Computed values

Crystal  Case  Theory  Remark  Result
reaction Cu(dmap)* → Cu(CH3N(CH2)CH2CH(CH3)O)* + H* on Al/Cu-terminated θ-CuAl2(101)  dmap: 1-dimethylamino-2-propoxide  rev-vdW-DF2  this method missed its lab check  activation energy (E$_a$) relative to the adsorbed reactant state 1.87 eV
reaction Al(iPr-amd)* → Al* + iPr-amd* on Al-terminated Ni2Al3(10-11)  iPr-amd: N,N'-diisopropylacetamidinate  r²SCAN+rVV10//rev-vdW-DF2  the same calculation in rev-vdW-DF2 missed its lab check; DFT didn't follow the whole path  activation energy (E$_a$) relative to the adsorbed reactant state 0.95 eV
surface reaction CH$_3$CH$_2$OH* → CH$_2$CH$_2$OH* + H* over Ru(0001) at a Me-amd coverage of 3.1 per nm²  1.59 nm² cell, Me-amd: N,N'-dimethylacetamidinate  r²SCAN+rVV10//rev-vdW-DF2  the same calculation in rev-vdW-DF2 missed its lab check on clean surfaces' barriers  activation energy (E$_a$) relative to the adsorbed reactant state 0.99 eV; reverse barrier height, E$_b$,rev, from products at infinite separation on the surface 0.69 eV; apparent activation energy relative to the gas-phase reactant 0.40 eV
the reaction Hf(NH)I4* → HfI4* + NH* on Hf/N-terminated HfN(100)  -  RPBE//rev-vdW-DF2  the saddle has no imaginary mode on a rigid slab  activation energy (E$_a$) relative to the adsorbed reactant state 2.07 eV
HCOOH* dissociation into HCO* and OH* on Cl-precovered Mo(321) (7.2 Cl/nm²)  1.11 nm² of surface per periodic cell  r²SCAN+rVV10//rev-vdW-DF2  the same calculation in rev-vdW-DF2 missed its lab check on clean surfaces' barriers; the layer rearranges into a higher form than its reference, and a lower one may exist  activation energy (E$_a$) relative to the adsorbed reactant state 0.52 eV
CH$_3$C(CH)O(ads) → CH$_2$C(CH)O(ads) + H(ads) on RuAl(110) with mixed Al/Ru termination  -  optB88-vdW//rev-vdW-DF2  the same calculation in rev-vdW-DF2 missed its lab check  activation energy (E$_a$) relative to the adsorbed reactant state 0.75 eV
the reaction (Cp)* → CHCHCHCHCH* on Pt(111)  -  optB88-vdW//rev-vdW-DF2  the same calculation in rev-vdW-DF2 missed its lab check  activation energy (E$_a$) relative to the adsorbed reactant state 1.52 eV
reaction Rh(cyclo[CCH2CH2CHCHCH2CH2CH])(acac)* → Rh(acac)* + cyclo[CCH2CH2CHCHCH2CH2CH]* on Rh(100)  acac: acetylacetonate  RPBE//rev-vdW-DF2  a much lower path may exist; DFT didn't follow the whole path  activation energy (E$_a$) relative to the adsorbed reactant state 1.62 eV
AlH$_3$Cl(ads) → AlH$_3$(ads) + Cl(ads) on Al-terminated D023-ZrAl$_3$(110)  -  RPBE//rev-vdW-DF2  -  activation energy (E$_a$) relative to the adsorbed reactant state 0.16 eV
decomposition of SiBrCl$_3$* into SiBrCl$_2$* and Cl* over Si/Ti-terminated TiSi$_2$(131) in the C54 phase (lattice constants ordered a < b < c)  -  optB88-vdW//rev-vdW-DF2  the same calculation in rev-vdW-DF2 missed its lab check  activation energy (E$_a$) relative to the adsorbed reactant state 0.02 eV; apparent activation energy relative to the gas-phase reactant -1.01 eV
Zr(CH$_3$O)(CH$_3$)(ads) → Zr(CH$_3$)(ads) + CH$_3$O(ads) on ZrSi$_2$(021) (Si termination, axis order c < a < b)  -  r²SCAN+rVV10//rev-vdW-DF2  the same calculation in rev-vdW-DF2 missed its lab check; the barrier may be too low, as DFT didn't follow the whole path  activation energy (E$_a$) relative to the adsorbed reactant state 0.97 eV
surface reaction SiBr$_2$(CH$_3$)$_2$_ads → SiBr$_2$CH$_3$_ads + CH$_3$_ads over W(110)  -  optB88-vdW//rev-vdW-DF2  the same calculation in rev-vdW-DF2 missed its lab check; the path may rise further; only an estimate, as no saddle converged; further bonds break past the saddle  activation energy (E$_a$) relative to the adsorbed reactant state 0.54 eV; apparent activation energy relative to the gas-phase reactant -0.41 eV
N$_2$H$_4$* → NH$_2$NH* + H* on acac-precovered Ir(111) (1.9 acac/nm²)  1.61 nm² cell, acac: acetylacetonate  RPBE//rev-vdW-DF2  -  activation energy (E$_a$) relative to the adsorbed reactant state 1.01 eV; reverse barrier height, E$_b$,rev, from products at infinite separation on the surface 0.76 eV
CHOH(ads) → HCO(ads) + H(ads) on Al/Cu-terminated η2-CuAl(001) in the b < c < a axis setting  -  RPBE//rev-vdW-DF2  -  activation energy (E$_a$) relative to the adsorbed reactant state 0.67 eV
the reaction C2H5* → CH3* + CH2* on Co/Si-terminated CoSi2(110)  -  rev-vdW-DF2  this method missed its lab check  activation energy (E$_a$) relative to the adsorbed reactant state 1.42 eV
the reaction SiHCl3* → SiCl3* + H* on Si-terminated PtSi(011) (axes b < a < c) precovered with 3.8 CH2CHCH2 per nm²  1.58 nm² cell  rev-vdW-DF2  this method missed its lab check on clean surfaces' barriers; the barrier may be too high, as the path starts above the reactants' lowest state  activation energy (E$_a$) relative to the adsorbed reactant state 0.98 eV; apparent activation energy relative to the gas-phase reactant 0.54 eV